formula & space group & case & functional & remark & E$_{vac}$ − E$_F$ [eV] & lab value \\
\hline
tetragonal LuFe$_4$Ge$_2$(100) & P4$_2$/mnm & 7.0 Å thick & DFT (PBEsol) & - & 4.7 & - \\
tetragonal ZrTiCoPd(110) & P4mm & 4.2 Å thick & DFT (PBEsol) & - & 3.8 & - \\
orthorhombic Sc$_3$As$_2$Se(010) & Immm & 10.8 Å thick & HSE06 hybrid DFT & - & 3.4 & - \\
γ-ZrH(101) & - & 8.1 Å thick & DFT (PBEsol) & - & 4.0 & - \\
Fe$_5$Pt$_5$Pd$_2$ & - & (100) surface slab, about 12 Å thick, orientation given in the ordered crystal's axes, with manganese in place of the outermost iron & DFT (PBEsol) & - & 4.8 & - \\
MnP-type NiSi & Pnma & (001) surface, 5.5 Å film & DFT-LDA & - & 4.4 & NiSi (Pnma): work function 4.84 eV \\
tetragonal MgY$_4$In$_3$(100) & I4/mmm & 5.2 Å thick & r2SCAN meta-GGA & - & 3.6 & - \\
orthorhombic ordered Sb$_2$Se$_{1.5}$Te$_{1.5}$(010) & Immm & 12.1 Å thick & TM & - & 4.2 & - \\
SrPt2CuGa & I-4m2 & (100) surface, 4.2 Å film & r2SCAN meta-GGA & - & 3.8 & - \\
PdCuIn4 & I422 & (100) surface, 9.9 Å film & HSE06 hybrid DFT & doubtful & 3.7 & - \\
orthorhombic MgPd$_2$As(001) & Pnma & 8.4 Å thick & HSEsol & - & 4.7 & - \\
ZrVSb & - & (100) surface slab, about 8 Å thick, orientation given in the ordered crystal's axes, with phosphorus in place of the outermost antimony & DFT (PBEsol) & doubtful & 3.8 & - \\